First-principles data

The (0 1 0) facet of orthorhombic W₅Mo [Cmmm] (film 9.0 angstroms in thickness) was studied in GGA-PBE (remark: doubtful), where its density of states within about 0.2 eV of the Fermi level equals 0.834 states/eV per atom.
The (1 0 0) facet of orthorhombic Ru₃Pt [Imm2] (film 8.1 angstroms in thickness) was studied in GGA-PBEsol, where its density of states within about 0.2 eV of the Fermi level equals 1.452 states/eV per atom.
The (0001) facet of hexagonal Cu₃Sn [P6₃/mmc] (film 4.3 angstroms in thickness) was studied in GGA-PBEsol, where its density of states within about 0.2 eV of the Fermi level equals 0.509 states/eV per atom.
Within BLYP, the (10-11) surface of MgAl2 [P-3m1] (7.6 Å film) is found to have a density of states within about 0.2 eV of the Fermi level of 0.436 states/eV per atom.
The (1 1 0) facet of tetragonal Mg₂PdZn [P4/mmm] (film 9.1 angstroms in thickness) was studied in revPBE, where its density of states within about 0.2 eV of the Fermi level equals 0.368 states/eV per atom.
A slab cut parallel to the (001) plane of PdAu₂ (thickness ≈ 12 Å, Ag substituted for the outermost Au) was studied in revPBE, where its density of states within about 0.2 eV of the Fermi level equals 0.400 states/eV per atom.
The (1 0 0) facet of orthorhombic TiCoSi [Pnma] (film 12.1 angstroms in thickness) was studied in LDA, where its density of states within about 0.2 eV of the Fermi level equals 0.920 states/eV per atom.
Within GGA-PBE, the (0 0 1) facet of orthorhombic MnNi₂Ge₂ [Cmcm] (film 9.9 angstroms in thickness) is found to have a density of states within about 0.2 eV of the Fermi level of 0.597 states/eV per atom, a spin polarisation near the Fermi level of -7.57 % and a largest spin moment on one atom of 3.161 μB.
orthorhombic ZrTiP₂Cl₂ [Pmm2] was studied in r²SCAN, where its density of states within about 0.2 eV of the Fermi level equals 0.107 states/eV per atom.
trigonal Ag₃In [P3̄m1] was studied in GGA-PBEsol, where its density of states within about 0.2 eV of the Fermi level equals 0.291 states/eV per atom and its mean Fermi velocity equals 10.75 10⁵ m/s.
Within GGA-PBEsol, the (010) surface of C54 TiGe2 [Fddd] (8.5 Å film) is found to have a density of states within about 0.2 eV of the Fermi level of 0.531 states/eV per atom.
Within LDA, the (1 0 0) facet of orthorhombic SiWO₄ [Cmmm] (film 9.5 angstroms in thickness) is found to have a density of states within about 0.2 eV of the Fermi level of 0.119 states/eV per atom.
Within BLYP, the (1 1 0) facet of monoclinic Ru₂Cu₃Al₅ [C2/m] (film 4.0 angstroms in thickness) is found to have a density of states within about 0.2 eV of the Fermi level of 0.561 states/eV per atom.
The (1 0 1) facet of tetragonal Ta₂Co [I4/mcm] (film 9.7 angstroms in thickness) was studied in r²SCAN, where its density of states within about 0.2 eV of the Fermi level equals 1.001 states/eV per atom.
The (0 1 0) facet of orthorhombic Ta₂WMoSi₈ [Cmm2] (film 12.0 angstroms in thickness) was studied in GGA-PBEsol, where its density of states within about 0.2 eV of the Fermi level equals 0.462 states/eV per atom.
orthorhombic AlB₂N₂P [Imm2] was studied in PBE+D3, where its density of states within about 0.2 eV of the Fermi level equals 0.181 states/eV per atom.
The (001) surface of Au [I4/mmm] (5.7 Å film) was studied in GGA-PBEsol (remark: doubtful), where its density of states within about 0.2 eV of the Fermi level equals 0.317 states/eV per atom.
Within GGA-PBEsol, the (110) surface of TiAu2 [I4/mmm] (12.1 Å film) is found to have a density of states within about 0.2 eV of the Fermi level of 0.747 states/eV per atom and a largest spin moment on one atom of 0.002 μB.
Within GGA-PBEsol, the (1 0 0) facet of orthorhombic ReCoB [Pnma] (film 11.1 angstroms in thickness) is found to have a density of states within about 0.2 eV of the Fermi level of 0.781 states/eV per atom.
The (001) surface of Ti2NbN3 [I4/mmm] (12.8 Å film) was studied in r²SCAN+rVV10, where its density of states within about 0.2 eV of the Fermi level equals 0.450 states/eV per atom.
A slab cut parallel to the (010) plane of Ca₂AgSi (~8 Å thick, indexed on the ordered crystal's axes, outermost Ag replaced by Cd) was studied in GGA-PBE, where its density of states within about 0.2 eV of the Fermi level equals 0.613 states/eV per atom.
The (1 1 0) facet of ThSi2-type BaGe₂ (film 6.7 angstroms in thickness) was studied in GGA-PBEsol, where its density of states within about 0.2 eV of the Fermi level equals 0.321 states/eV per atom.
Within r²SCAN+D3(BJ), the (0001) facet of 4H-Ag [P6₃/mmc] (film 7.0 angstroms in thickness) (remark: doubtful) is found to have a density of states within about 0.2 eV of the Fermi level of 0.287 states/eV per atom.
trigonal PtSTe [P3m1] was studied in PBE+D3(BJ), where its density of states within about 0.2 eV of the Fermi level equals 0.264 states/eV per atom and its mean Fermi velocity equals 4.973 10⁵ m/s.